With HSE03, we obtain for La2Cu2O5 (Pbam) a density of electronic states g(E) within roughly 0.4 eV on either side of the Fermi level of 0.198 states/eV per atom.